Computed values

Compound & Space group & Case & Method & Remark & Result \\
\hline
Sr2YS3 & I4/mmm & - & PBEsol & - & B$_0$ 67 GPa \\
tetragonal LuScAs$_2$ & I4$_1$/amd, #141 & - & r2SCAN & - & modulus of rigidity 62 GPa; E 151 GPa \\
trigonal NaLiCd$_2$Al$_2$F$_{12}$ & P312, #149 & - & r²SCAN+rVV10 & - & E$_{hull}$ (compound itself excluded from the hull) 41 meV atom⁻¹ \\
hexagonal InAlO$_3$ & P6$_3$/mmc, #194 & - & r2SCAN & - & formation energy -2.6 eV per atom \\
monoclinic Zn$_8$Al$_7$GeSiP$_7$S$_8$ & Cm, #8 & - & r²SCANh & - & calculated band gap 1.7 eV \\
monoclinic Pt$_2$Sb$_3$Te & Pm, #6 & - & r²SCAN+rVV10 & - & modulus of rigidity 46 GPa; E 120 GPa \\
monoclinic TlMg$_4$In$_7$S$_{16}$ & P2/m, #10 & - & r2SCAN & - & modulus of rigidity 28 GPa; E 74 GPa \\
GaAlSe3 & I41/amd & (001) surface & r²SCAN+rVV10 & - & surface energy γ 0.1 J m⁻² \\
tetragonal Rh$_3$GaAs & P4/nmm, #129 & - & r2SCAN & - & net magnetic moment μ 0.0 μB/atom \\
rhombohedral RaBaAs & R3m, #160 & - & r²SCAN+rVV10 & - & volume 55 A^3/atom \\
CsBa31Ti7PN32 & P1 & - & r²SCANh & - & net magnetic moment μ 0.0 μB/atom \\
Sc3AsTe & Pnma & - & r2SCAN & - & B$_0$ 82 GPa \\
hexagonal NaCaSnON & P6$_3$mc, #186 & - & r²SCAN+rVV10 & - & net magnetic moment μ 0.0 μB/atom \\
monoclinic Rh$_3$Pt$_4$As$_8$P$_6$ & P2$_1$/c, #14 & - & r2SCAN & - & formation energy -0.6 eV per atom \\
W$_{2}$Ta$_{14}$CsSi$_{16}$N$_{40}$ & No. 38 & - & r2SCAN & the magnetic order is undecided & net magnetic moment μ 0.0 μB/atom \\
monoclinic BaLaPd$_2$ & P2$_1$/m, #11 & - & r2SCAN & - & net magnetic moment μ 0.0 μB/atom \\